Simulation summary

rutile CrO$_{2}$ by r²SCAN => density 4.94 g/cm3, E$_{compound}$ − E$_{competing}$ phases -25 meV atom⁻¹, cohesive energy of the solid 5.24 eV per atom, density of states at the Fermi level 0.14 per eV per atom; vs lab value: density = 4.83 g/cm³ (rutile), cohesive energy = 5.16 eV per atom
Be$_{3}$SiO$_{5}$ (P$\bar{1}$, no. 2) by r²SCAN => density 2.75 g/cm3, E$_{compound}$ − E$_{competing}$ phases 45 meV atom⁻¹, cohesive energy of the solid 6.30 eV per atom